{"compound": "otherwise H-covered Ge(001)-2×1", "system": "reaction GaCl3(g) → GaCl2* + Cl* (dissociative adsorption; GaCl2 goes to the Sn atom and Cl to the Ge atom) at the two atoms of one dimer (bare Ge and bare Sn), 2.56 nm² cell", "method": "RPBE//r²SCAN+rVV10", "remark": "not checked against measurements", "pre-reaction adsorption energy, negative when bound [eV]": -1.00, "energy of reaction from isolated reactants to product, at the best site identified [eV]": -0.98}